Simulation summary

r²SCAN+SOC predicts that In4Al2NSbAs4 (space group Pm) (uniaxially strained by +1% along [100]) has an energy relative to the unstrained structure of 0.608 meV atom⁻¹ and a uniaxial stress (tension positive) of 0.791 GPa.

GGA-PBEsol gives Ga3Al2As4Sb (space group R3m) a softest optical mode frequency at q = 0 (negative if unstable) of 37.26 cm^-1.